Computed values

hydroxylated hexagonal La2O3(0001), with 10.0 OH per nm², reaction SiMe3(NMe2) → SiMe3* + NMe2* (with further changes of bonds; SiMe3(NMe2) = (dimethylamino)trimethylsilane), 1.20 nm² cell, gas at 10 Pa by transition-state theory on optB88-vdW//r²SCAN+rVV10 (remark: r2SCAN+rVV10 missed its lab check on sticking probabilities; other bonds change too; the slab has a lower form; the surface has many forms, and lower ones may exist; with estimated vibrations) → log10(r_net / s⁻¹) per site at 150 °C, competing reactions neglected -7.2, log10(r_net / s⁻¹) per site at 250 °C, competing reactions neglected -6.5, log10(r_net / s⁻¹) per site at 350 °C, competing reactions neglected -6.0, log10(r_net / s⁻¹) per site at 450 °C, competing reactions neglected -5.6
Ru(0001), with a quarter layer of O in hcp hollows (2×2), reaction Hf(NEtMe)4 → Hf(NEtMe)3* + NEtMe* (Hf(NEtMe)4 = tetrakis(ethylmethylamido)hafnium), 1.01 nm² cell, gas at 10 Pa by transition-state theory on r²SCAN+rVV10 (remark: this method missed its lab check on sticking probabilities; crowded by its periodic images; the product can fall back, so it assumes a further step that takes 1 s) → log10(r_net / s⁻¹) per site at 150 °C, competing reactions neglected 1.1, log10(r_net / s⁻¹) per site at 250 °C, competing reactions neglected 1.0, log10(r_net / s⁻¹) per site at 350 °C, competing reactions neglected 0.9, log10(r_net / s⁻¹) per site at 450 °C, competing reactions neglected 0.8
bare W(110), reaction [C5H14NSi]* + Mo(NMe2)4 → NMe2* + [C5H14NSi]Mo(NMe2)3* (Mo(NMe2)4 = tetrakis(dimethylamido)molybdenum) at a full inhibitor layer of (dimethylamino)trimethylsilane (bound by SiMe3(NMe2) → SiC5H14N* + ½ H2; 2.0 per nm²), 1.48 nm² cell, gas at 10 Pa by transition-state theory on rev-vdW-DF2//r²SCAN+rVV10 (remark: not checked against measurements; with estimated vibrations) → log10(r_net / s⁻¹) per site at 150 °C, competing reactions neglected -33.2, log10(r_net / s⁻¹) per site at 250 °C, competing reactions neglected -28.0, log10(r_net / s⁻¹) per site at 350 °C, competing reactions neglected -24.5
amorphous Al₂O₃ with 7.2 OH/nm², reaction C10H23OSi* + H* → C10H24OSi at a full inhibitor layer of (dimethylamino)dimethyl(octyl)silane (bound by SiMe2(nOct)(NMe2) + H* → SiC10H23* + C2H7N; 2.7 per nm²), cell footprint 1.11 nm² by transition-state theory on r²SCAN+rVV10 (remark: this method missed its lab check on layers' densities and losses; crowded by its periodic images; one patch of a glass that a learned potential made; the loss may only thin the layer; the slab has a lower form) → log10(r_net / s⁻¹) per site at 150 °C, competing reactions neglected -0.6, log10(r_net / s⁻¹) per site at 250 °C, competing reactions neglected 3.6, log10(r_net / s⁻¹) per site at 350 °C, competing reactions neglected 6.4, log10(r_net / s⁻¹) per site at 450 °C, competing reactions neglected 8.4
amorphous SiO₂ with 4.1 OH/nm², reaction [C4H12NSi]* + Ru(acac)2(CO)2 → [C4H12NSi]Ru(acac)2(CO)* + CO (Ru(acac)2(CO)2 = bis(acetylacetonato)dicarbonylruthenium) at a full inhibitor layer of bis(dimethylamino)dimethylsilane (bound by SiMe2(NMe2)2 + H* → SiC4H12N* + C2H7N; 2.1 per nm²), less one molecule per cell,, in-plane cell area 1.45 nm², pressure of the gas 10 Pa by transition-state theory on ωB97M-V//r²SCAN+rVV10 (remark: not checked against measurements; one patch of a glass that a learned potential made; the reference layer relaxed to a lower form; the slab has a lower form; with estimated vibrations) → log10(r_net / s⁻¹) per site at 150 °C, competing reactions neglected -14.0, log10(r_net / s⁻¹) per site at 250 °C, competing reactions neglected -11.8, log10(r_net / s⁻¹) per site at 350 °C, competing reactions neglected -10.4
Cu(100), with half a layer of Cl in fourfold hollows (c(2×2)), reaction BuSH → SBu* + H* (by S-H scission, on the surface's metal atoms; BuSH = butanethiol), in-plane cell area 1.01 nm², pressure of the gas 10 Pa by transition-state theory on r²SCAN+rVV10 (remark: this method missed its lab check on sticking probabilities; assumes that the H is carried off; other bonds change too; with estimated vibrations) → log10(r_net / s⁻¹) per site at 150 °C, competing reactions neglected -15.2, log10(r_net / s⁻¹) per site at 250 °C, competing reactions neglected -12.6, log10(r_net / s⁻¹) per site at 350 °C, competing reactions neglected -10.7, log10(r_net / s⁻¹) per site at 450 °C, competing reactions neglected -9.4
a-Si₃N₄ with an areal density of 4.3 per nm² for NH₂ and 4.3 per nm² for NH, reaction [C6H5S]* + MoCl5 → Cl* + [C6H5S]MoCl4 at a full inhibitor layer of benzenethiol (bound by PhSH + NH2* → C6H5S* + NH3; 3.4 per nm²), less one molecule per cell,, in-plane cell area 1.16 nm², pressure of the gas 10 Pa by transition-state theory on rev-vdW-DF2//r²SCAN+rVV10 (remark: not checked against measurements; from a constrained structure, not a true saddle; its edge-sharing tetrahedra may be unusually reactive; its electronic state is in doubt; one patch of a glass that a learned potential made; the slab has a lower form; with estimated vibrations) → log10(r_net / s⁻¹) per site at 250 °C, competing reactions neglected -12.3, log10(r_net / s⁻¹) per site at 400 °C, competing reactions neglected -10.0, log10(r_net / s⁻¹) per site at 550 °C, competing reactions neglected -8.5
amorphous WO3 with 4.1 OH per nm² (a model of tungsten's native oxide), reaction Ru(tmm)(CO)3 → Ru(tmm)(CO)2* + CO (Ru(tmm)(CO)3 = tricarbonyl(trimethylenemethane)ruthenium) at a full inhibitor layer of trimethoxy(propyl)silane (bound by Si(nPr)(OMe)3 + H* → SiC5H13O2* + CH4O; 2.0 per nm²), 1.46 nm² cell, gas at 10 Pa by transition-state theory on r²SCAN+rVV10 (remark: not checked against measurements; an unconfirmed saddle; one patch of a glass that a learned potential made; with estimated vibrations) → log10(r_net / s⁻¹) per site at 150 °C, competing reactions neglected -19.3, log10(r_net / s⁻¹) per site at 250 °C, competing reactions neglected -15.7, log10(r_net / s⁻¹) per site at 350 °C, competing reactions neglected -13.3
clean TiN(100), reaction [C4H9S]* + Mo(MeCp)(CO)2(NO) → [C4H9S]Mo(MeCp)(CO)(NO)* + CO (Mo(MeCp)(CO)2(NO) = dicarbonyl(methylcyclopentadienyl)(nitrosyl)molybdenum) at a full inhibitor layer of butanethiol (bound by BuSH → C4H9S* + ½ H2; 5.6 per nm²), in-plane cell area 1.78 nm², pressure of the gas 10 Pa by transition-state theory on optB88-vdW//r²SCAN+rVV10 (remark: not checked against measurements; from a constrained structure, not a true saddle; the final products' energy is unknown; the reference layer relaxed to a lower form; with estimated vibrations) → log10(r_net / s⁻¹) per site at 150 °C, competing reactions neglected -49.4, log10(r_net / s⁻¹) per site at 250 °C, competing reactions neglected -40.6, log10(r_net / s⁻¹) per site at 350 °C, competing reactions neglected -34.6
amorphous MoO3 with 4.1 OH per nm² (a model of molybdenum's native oxide), reaction O-H* + HfCp2Cl2 → O-Hf(C5H5)Cl2* + CpH (HfCp2Cl2 = dichlorobis(cyclopentadienyl)hafnium), 1.46 nm² cell, gas at 10 Pa by transition-state theory on rev-vdW-DF2//r²SCAN+rVV10 (remark: this method missed its lab check on sticking probabilities; an upper limit; from a constrained structure, not a true saddle; includes a surface proton's move; one patch of a glass that a learned potential made; with estimated vibrations) → log10(r_net / s⁻¹) per site at 150 °C, competing reactions neglected -4.3, log10(r_net / s⁻¹) per site at 250 °C, competing reactions neglected -3.7, log10(r_net / s⁻¹) per site at 350 °C, competing reactions neglected -3.4, log10(r_net / s⁻¹) per site at 450 °C, competing reactions neglected -3.1
bare Mo(110), reaction [C5H7O2]* + Hf(NMe2)4 → NMe2* + [C5H7O2]Hf(NMe2)3* (Hf(NMe2)4 = tetrakis(dimethylamido)hafnium) at a full inhibitor layer of acetylacetone (enol) (bound by Hacac → C5H7O2* + ½ H2; 3.3 per nm²), less one molecule per cell,, 1.54 nm² cell, gas at 10 Pa by transition-state theory on optB88-vdW//r²SCAN+rVV10 (remark: not checked against measurements; the product can fall back, so it assumes a further step that takes 1 s; the reference layer relaxed to a lower form; with estimated vibrations) → log10(r_net / s⁻¹) per site at 150 °C, competing reactions neglected -17.0, log10(r_net / s⁻¹) per site at 250 °C, competing reactions neglected -17.5, log10(r_net / s⁻¹) per site at 350 °C, competing reactions neglected -17.7
amorphous HfO2 with 6.7 OH per nm², reaction [C2H2N3]* + Hf(NMe2)4 → NMe2* + [C2H2N3]Hf(NMe2)3* (Hf(NMe2)4 = tetrakis(dimethylamido)hafnium) at a full inhibitor layer of 1,2,4-triazole (bound by triazole + OH* → C2H2N3* + H2O; 4.2 per nm²), 1.19 nm² cell, gas at 10 Pa by transition-state theory on rev-vdW-DF2//r²SCAN+rVV10 (remark: not checked against measurements; an unconfirmed saddle; one patch of a glass that a learned potential made; the product can fall back, so it assumes a further step that takes 1 s; with estimated vibrations) → log10(r_net / s⁻¹) per site at 150 °C, competing reactions neglected -13.0, log10(r_net / s⁻¹) per site at 250 °C, competing reactions neglected -14.5, log10(r_net / s⁻¹) per site at 350 °C, competing reactions neglected -15.5
amorphous Si2N2O with 1.7 NH2, 3.4 OH and 3.4 NH per nm², reaction O-H* + MoCl5 → O-MoCl4* + HCl at a full inhibitor layer of (dimethylamino)trimethylsilane (bound by SiMe3(NMe2) + H* → SiC3H9* + C2H7N; 2.5 per nm²), less one molecule per cell,, 1.18 nm² cell, gas at 10 Pa by transition-state theory on optB88-vdW//r²SCAN+rVV10 (remark: not checked against measurements; an unconfirmed saddle; its edge-sharing tetrahedra may be unusually reactive; one patch of a glass that a learned potential made; the slab has a lower form; with estimated vibrations) → log10(r_net / s⁻¹) per site at 250 °C, competing reactions neglected -1.0, log10(r_net / s⁻¹) per site at 400 °C, competing reactions neglected -1.5, log10(r_net / s⁻¹) per site at 550 °C, competing reactions neglected -1.9
hydroxylated m-ZrO₂(1̄11) slab carrying 4.5 bridging OH per nm², reaction O-[C4H12NSi]* + Hf(NMe2)4 → O-Hf(NMe2)3* + [C4H12NSi]NMe2* (Hf(NMe2)4 = tetrakis(dimethylamido)hafnium) at a full inhibitor layer of bis(dimethylamino)dimethylsilane (bound by SiMe2(NMe2)2 + H* → SiC4H12N* + C2H7N; 2.3 per nm²), in-plane cell area 1.33 nm², pressure of the gas 10 Pa by transition-state theory on rev-vdW-DF2//r²SCAN+rVV10 (remark: not checked against measurements; from a constrained structure, not a true saddle; the final products' energy is unknown; the reference layer relaxed to a lower form; with estimated vibrations) → log10(r_net / s⁻¹) per site at 150 °C, competing reactions neglected -52.3, log10(r_net / s⁻¹) per site at 250 °C, competing reactions neglected -43.9, log10(r_net / s⁻¹) per site at 350 °C, competing reactions neglected -38.1
(3 NH₂ + 1 NH₃) per 4 top Al atoms on AlN(0001), reaction N-H* + MoOCl4 → N-MoCl4(OH)*, in-plane cell area 1.00 nm², pressure of the gas 10 Pa by transition-state theory on rev-vdW-DF2//r²SCAN+rVV10 (remark: this method missed its lab check on sticking probabilities; an electron probably moves on adsorption; other bonds change too; the adsorbed molecule is an ion; the polar slab has an unscreened field; the product can fall back, so it assumes a further step that takes 1 s; with estimated vibrations) → log10(r_net / s⁻¹) per site at 150 °C, competing reactions neglected -7.6, log10(r_net / s⁻¹) per site at 250 °C, competing reactions neglected -8.8, log10(r_net / s⁻¹) per site at 350 °C, competing reactions neglected -9.7, log10(r_net / s⁻¹) per site at 450 °C, competing reactions neglected -10.3